| Compound | Space group | System | Functional | Remark | Result |
|---|---|---|---|---|---|
| rhombohedral LAO | R-3c | H_i-Ca_La complex | DFT (r2SCAN) | - | metastable charge-state transition level (1−/2−) referenced to the VBM 2.79 eV |
| monoclinic hafnia | P21/c | C_O-Ba_Hf complex | hybrid DFT (HSE06) | Ba_Hf–C_O(-1) is lower with its parts further apart | metastable charge-state transition level (0/1−) referenced to the VBM 3.23 eV; metastable charge-state transition level (0/1−) under the CBM 2.49 eV |
| monoclinic zirconium dioxide | - | Ge_Zr-Cl_O complex | hybrid DFT (HSE06) | - | metastable charge-state transition level (4+/3+) referenced to the VBM 0.11 eV |